Q: What does r2SCAN+SOC give for a neutral vacant zirconium site (Va_{Zr}) (site 3 of 4) in Zr4VC2N3 (space group Imm2) (30 atoms per supercell)?
A: The density of states within about 0.4 eV of the Fermi energy is 0.299 states/eV per atom.

Q: What does HSE give for a neutral Y interstitial in Y3Zr3TaN8 (space group R-3m) (60-atom cell, from the pure elements) (remark: doubtful: it includes the strain energy of another functional's geometry)?
A: The formation energy is -3.25 eV.

Task: estimate the GGA-PBEsol result for InGa3N4 (space group I-42m).
Answer: cell volume per atom 12.3 A^3/atom

Task: estimate the mBEEF result for a (100) film of MgAg2Cu (about 10 Å thick ({110} on the underlying tetragonal axes)).
Answer: density of states within about 0.2 eV of the Fermi energy 0.332 states/eV per atom

Q: What does HSE give for the (100) surface plane of Si3Ge2Sn (space group I-4m2) (hydrogen-terminated film, 6.0 Å thick)?
A: The valence band maximum below the vacuum level is 4.76 eV.

Q: What does r²SCAN give for a neutral vacant titanium site (Va_{Ti}) in Ti2MnFe (space group Fm-3m) (32 atoms per supercell) (remark: doubtful)?
A: The average outward displacement of the defect's nearest neighbors is -0.221 Å and the maximum host-atom displacement is 0.327 Å.

Task: estimate the HSEsol result for the (110) surface of Co2Pd2Ni (space group I4mm) (7.4 Å film).
Answer: computed VBM–CBM gap 0.00 eV

Q: What does HISS give for a (001) film of Ni2Al5 (about 10 Å thick, with Ti for the outermost Al)?
A: The density of states within about 0.2 eV of the Fermi energy is 0.344 states/eV per atom.